With r2SCAN, we obtain for an O atom (bonded to 2 In, 1 Ga and 1 Zn; 2.43 Å from the defect) at an O vacancy holding one H (charge +1; as H on metal; the missing O was bonded to 1 Ga and 2 Zn; nearest metals Ga at 1.8 Å, Zn at 2.0 Å, Zn at 2.3 Å, Zn at 2.9 Å and Zn at 3.2 Å) in amorphous mixed oxide of indium, gallium and zinc in the atomic proportions 5:1:3 (remark: not checked against measurements; a learned potential made the glass; without the cell's charged background, about 0.2 eV higher per unit of positive charge; with the core hole its sign may differ) an initial-state O 1s binding-energy shift (relative to its element's mean in the defect-free film) of 0.34 eV and an initial-state O 1s binding-energy shift (relative to the same atom without the defect) of 0.26 eV.
Calculations on an O atom (bonded to 1 In, 1 Ga and 2 Zn; 2.91 Å from the defect) at an O vacancy (charge 0; the missing O was bonded to 2 In, 1 Ga and 1 Zn; nearest metals In at 2.0 Å, In at 2.1 Å, Ga at 2.4 Å, Zn at 2.4 Å and In at 3.2 Å) in amorphous InGaZnO4 (a-InGaZnO4) with r2SCAN (remark: not checked against measurements; a learned potential made the glass; with the core hole its sign may differ) yield an initial-state O 1s binding-energy shift (relative to its element's mean in the defect-free film) of -0.20 eV and an initial-state O 1s binding-energy shift (relative to the same atom without the defect) of 0.12 eV.
With r2SCAN, we obtain for an O atom (bonded to 1 Ga and 3 Zn; 3.07 Å from the defect) at an O vacancy (charge 0; the missing O was bonded to 2 Ga and 2 Zn; nearest metals Ga at 1.6 Å, Ga at 1.7 Å, Zn at 2.6 Å, Zn at 2.8 Å and Zn at 3.3 Å) in gallium zinc oxide (amorphous, 1 Ga per 2 Zn) (remark: not checked against measurements; a learned potential made the glass; includes a lasting rearrangement of the glass; with the core hole its sign may differ) an initial-state O 1s binding-energy shift (relative to its element's mean in the defect-free film) of 0.07 eV and an initial-state O 1s binding-energy shift (relative to the same atom without the defect) of -0.11 eV.
Calculations on an O atom (bonded to 1 In and 2 Ga; 2.88 Å from the defect) at an O vacancy (charge +2; the missing O was bonded to 2 Ga and 1 Zn; nearest metals Zn at 1.9 Å, Ga at 2.2 Å, Zn at 2.5 Å, Zn at 2.6 Å and Ga at 2.9 Å) in amorphous mixed oxide of indium, gallium and zinc in the atomic proportions 1:1:2 with r2SCAN (remark: not checked against measurements; a learned potential made the glass; includes a lasting rearrangement of the glass; without the cell's charged background, about 0.2 eV higher per unit of positive charge; with the core hole its sign may differ) yield an initial-state O 1s binding-energy shift (relative to its element's mean in the defect-free film) of 0.08 eV and an initial-state O 1s binding-energy shift (relative to the same atom without the defect) of 0.37 eV.
With r2SCAN, we obtain for an O atom (bonded to 1 In and 3 Zn; 3.06 Å from the defect) at interstitial H (charge +1; as a hydroxyl; nearest metals Zn at 2.5 Å, Zn at 2.5 Å, Zn at 2.6 Å, Zn at 2.6 Å and Zn at 2.6 Å) in indium zinc oxide (amorphous, 1 In per 3 Zn) (remark: not checked against measurements; a learned potential made the glass; includes a lasting rearrangement of the glass; without the cell's charged background, about 0.2 eV higher per unit of positive charge; with the core hole its sign may differ) an initial-state O 1s binding-energy shift (relative to its element's mean in the defect-free film) of -0.01 eV and an initial-state O 1s binding-energy shift (relative to the same atom without the defect) of -0.18 eV.
With r2SCAN, we obtain for an O atom (neighbours Zn at 2.04 Å (which has 5 O), In at 2.06 Å (5 O), Zn at 2.15 Å (5 O), In at 2.21 Å (5 O); 2.55 Å from the defect) at interstitial H (charge -1; as H on metal; nearest metals In at 1.8 Å, Zn at 1.9 Å, In at 2.5 Å, In at 2.8 Å and Zn at 2.8 Å) in indium zinc oxide (amorphous, 1 In per 1 Zn) (remark: not checked against measurements; a learned potential made the glass; usually not the lowest form at this charge; without the cell's charged background, about 0.2 eV higher per unit of positive charge; with the core hole its sign may differ) an initial-state O 1s binding-energy shift (relative to its element's mean in the defect-free film) of -0.95 eV and an initial-state O 1s binding-energy shift (relative to the same atom without the defect) of -0.41 eV.
With r2SCAN, we obtain for an O atom (bonded to 1 In, 1 Ga and 2 Zn; 3.08 Å from the defect) at interstitial H (charge +1; as a hydroxyl; nearest metals Zn at 2.6 Å, Zn at 2.6 Å, In at 2.6 Å, Zn at 2.8 Å and Zn at 2.8 Å) in amorphous mixed oxide of indium, gallium and zinc in the atomic proportions 5:1:6 (remark: not checked against measurements; a learned potential made the glass; includes a lasting rearrangement of the glass; without the cell's charged background, about 0.2 eV higher per unit of positive charge; with the core hole its sign may differ) an initial-state O 1s binding-energy shift (relative to its element's mean in the defect-free film) of 0.40 eV and an initial-state O 1s binding-energy shift (relative to the same atom without the defect) of 0.04 eV.
Calculations on an O atom (bonded to 2 In and 2 Zn; 3.16 Å from the defect) at an O vacancy (charge +2; the missing O was bonded to 1 In and 3 Zn; nearest metals Zn at 2.0 Å, Zn at 2.0 Å, Zn at 2.3 Å, In at 2.7 Å and In at 3.3 Å) in indium zinc oxide (amorphous, 2 In per 1 Zn) with r2SCAN (remark: not checked against measurements; a learned potential made the glass; without the cell's charged background, about 0.2 eV higher per unit of positive charge; with the core hole its sign may differ) yield an initial-state O 1s binding-energy shift (relative to its element's mean in the defect-free film) of 0.14 eV and an initial-state O 1s binding-energy shift (relative to the same atom without the defect) of -0.10 eV.
With r2SCAN, we obtain for an O atom (bonded to 2 In and 2 Zn; 2.61 Å from the defect) at interstitial H (charge -1; as H on metal; nearest metals Zn at 1.7 Å, In at 2.0 Å, Ga at 2.9 Å, Zn at 2.9 Å and Zn at 3.2 Å) in amorphous mixed oxide of indium, gallium and zinc in the atomic proportions 3:1:2 (remark: not checked against measurements; a learned potential made the glass; usually not the lowest form at this charge; without the cell's charged background, about 0.2 eV higher per unit of positive charge; with the core hole its sign may differ) an initial-state O 1s binding-energy shift (relative to its element's mean in the defect-free film) of -0.02 eV and an initial-state O 1s binding-energy shift (relative to the same atom without the defect) of -0.09 eV.
Calculations on an O atom (bonded to 2 In and 1 Ga; 3.92 Å from the defect) at an O vacancy (charge +2; the missing O was bonded to 1 In and 3 Zn; nearest metals Zn at 2.2 Å, In at 2.4 Å, Zn at 2.8 Å, Ga at 3.0 Å and Zn at 3.0 Å) in amorphous In-Ga-Zn oxide (In:Ga:Zn = 1:3:6) with r2SCAN (remark: not checked against measurements; a learned potential made the glass; without the cell's charged background, about 0.2 eV higher per unit of positive charge; with the core hole its sign may differ) yield an initial-state O 1s binding-energy shift (relative to its element's mean in the defect-free film) of -0.15 eV and an initial-state O 1s binding-energy shift (relative to the same atom without the defect) of 0.22 eV.
With r2SCAN, we obtain for an O atom (bonded to 2 In and 1 Zn; 2.34 Å from the defect) at interstitial H (charge +1; as a hydroxyl; nearest metals Zn at 2.4 Å, Ga at 2.5 Å, In at 2.7 Å, Zn at 2.8 Å and Ga at 3.1 Å) in amorphous mixed oxide of indium, gallium and zinc in the atomic proportions 2:1:1 (remark: not checked against measurements; a learned potential made the glass; without the cell's charged background, about 0.2 eV higher per unit of positive charge; with the core hole its sign may differ) an initial-state O 1s binding-energy shift (relative to its element's mean in the defect-free film) of 0.03 eV and an initial-state O 1s binding-energy shift (relative to the same atom without the defect) of 0.17 eV.
With r2SCAN, we obtain for an O atom (of a hydroxyl; neighbours Ga at 1.84 Å (which has 4 O), Ga at 2.10 Å (5 O); H at 1.003 Å; 1.0 Å from the defect) at interstitial H (charge -1; as a hydroxyl; nearest metals Ga at 2.5 Å, Ga at 2.5 Å, Ga at 2.8 Å, Ga at 3.0 Å and Ga at 3.0 Å) in amorphous Ga2O3 (remark: not checked against measurements; a learned potential made the glass; metals trap two of the electrons, and in HSE06 such forms are almost never as stable as charge +1; includes a lasting rearrangement of the glass; without the cell's charged background, about 0.2 eV higher per unit of positive charge; with the core hole its sign may differ) an initial-state O 1s binding-energy shift (relative to its element's mean in the defect-free film) of 0.06 eV and an initial-state O 1s binding-energy shift (relative to the same atom without the defect) of -0.05 eV.